Calculated properties

orthorhombic Cs2LiSb in Cmcm, #63, (010)-oriented surface, t_film = 21.8 Å by rev-vdW-DF2 → electron affinity (EA) 2.5 eV
Rb4BeP2, slab model of the (11-20) surface, thickness ≈ 9 Å, indices referred to the ordered cell, Sn substituted for the outermost Be by HSEsol → electron affinity (EA) 2.3 eV
gamma-copper monoiodide, (110)-oriented surface, t_film = 8.4 Å by GGA-PBEsol → electron affinity (EA) 2.9 eV [experimental value: CuI (F-43m): electron affinity 3 eV]
RbClF in I4/mmm, (100) surface, 7.9 Å film by MS-PBEl → electron affinity (EA) 2.2 eV